Calculated properties

- MoGaAl (space group Cmcm): r2SCAN+rVV10 K0 164 GPa
- Co4IrPt4 (space group C2/m): DFT (r2SCAN) formation enthalpy -0.05 eV atom⁻¹
- Zn₃TeS₂ (space group Cc, #9): r2SCAN+rVV10 formation enthalpy -0.79 eV atom⁻¹
- AlTaN2 (space group P63/mmc): r2SCANh calculated band gap 1.70 eV
- VMnP (space group P-62m), (11-21) surface: r2SCAN+rVV10 surface energy σ 1.95 J/m2
- indium gallium telluride (InGaTe₃) (space group Cc, #9), (311̄) slab: r2SCAN+rVV10 surface energy σ 0.44 J/m2
- K₂Ag intermetallic (space group P6₃/mmc, #194): r2SCAN+rVV10 ρ 2.04 g/cc, decomposition energy (negative if stable) 209 meV atom⁻¹, cohesive energy Ec 1.46 eV atom⁻¹, N(EF) 0.52 per eV per atom
- HfB₂H₈F₂ (space group Fmm2, #42): r2SCAN+rVV10 formation enthalpy -0.93 eV atom⁻¹
- Sr2NF (space group R-3m), (0001) surface: DFT (r2SCAN) (remark: may be polar) surface energy σ 0.96 J/m2
- Nb4Mo10P7S14 (space group P-6): r2SCAN+rVV10 volume per atom 17.0 Å³/atom
- K₂MgSn intermetallic (space group Cmcm, #63), spin-restricted: DFT (r2SCAN) ρ 2.46 g/cc, cohesive energy Ec 1.90 eV atom⁻¹
- MnFe₃Ga intermetallic (space group P2₁/m, #11): DFT (r2SCAN) net magnetic moment μ 2.22 μ_B/atom